Computed values

AlCu2O4Rh in P2/m by r2SCAN meta-GGA -> net moment 0.00 μB/atom
O9Se4Zn2 in P-1 by r2SCAN meta-GGA -> net moment 0.00 μB/atom
Sr2CaSi3P6 in I-42d by r2SCAN+rVV10 -> net moment 0.00 μB/atom
BS in P42/m by r2SCAN+rVV10 -> net moment 0.00 μB/atom
BeTiO3 in R-3c by r2SCAN meta-GGA -> net moment 0.00 μB/atom
H4K2Mg in I4/mmm by HSE06+D3 -> net moment 0.00 μB/atom
BaCaNb4O8 in P21/m by r2SCAN meta-GGA -> net moment 0.00 μB/atom
GeI4In2 in Pbam by r2SCAN+rVV10 -> net moment 0.00 μB/atom
GeNOTh2 in I-4m2 by r2SCAN meta-GGA -> net moment 0.00 μB/atom
C2MgN2S2 in P21/c by r2SCAN meta-GGA -> net moment 0.00 μB/atom
AuBePd in P4/mmm by r2SCAN meta-GGA -> net moment 0.00 μB/atom
H2Ta in P63mc by DFT (PBEsol) -> net moment 0.00 μB/atom
AsOPa in P4/nmm by r2SCAN meta-GGA -> net moment 0.00 μB/atom
LaSSb in I4/mmm by DFT (PBEsol) -> net moment 0.00 μB/atom
Br3Cl3Y2 in R3 by r2SCAN+rVV10 -> net moment 0.00 μB/atom
BiBr2LaO2 in P21/m by r2SCAN+D4 -> net moment 0.00 μB/atom
Br3Sc in C2/m by r2SCAN+D4 -> net moment 0.00 μB/atom
Ag2LaLuTe4 in Cmm2 by r2SCAN+rVV10 -> net moment 0.00 μB/atom
BaMg2Pt2 in I4/mmm by DFT (PBE) -> net moment 0.00 μB/atom
SrSnH6 in R-3m by r2SCAN meta-GGA -> net moment 0.00 μB/atom
LiSn4Tc in I4/mcm by r2SCAN+rVV10 -> net moment 0.00 μB/atom
C2Cl2N2S2Zr in P-1 by r2SCAN+D4 -> net moment 0.00 μB/atom
CeSi2Ti2 in I4/mmm by DFT (PBE) -> net moment 0.00 μB/atom
RbLi2AsS4 in I-42m by r2SCAN meta-GGA -> net moment 0.00 μB/atom
CCa2NO5Re in P1 by r2SCAN+rVV10 -> net moment 0.00 μB/atom
HgCo2O4 in Fd-3m by r2SCAN+U -> net moment 0.00 μB/atom
BSnZr2 in P63/mmc by r2SCAN+rVV10 -> net moment 0.00 μB/atom
chalcopyrite-type AgFeS2 by r2SCAN meta-GGA -> net moment 0.00 μB/atom
AsNaZn in Pnma by HSE06+D3 -> net moment 0.00 μB/atom
Br3INa4 in Pm-3m by r2SCAN meta-GGA -> net moment 0.00 μB/atom
COs2PdRe4 in P-6m2 by r2SCAN meta-GGA -> net moment 0.00 μB/atom
SbTe2Tl in R-3m by HSE06+D3 -> net moment 0.00 μB/atom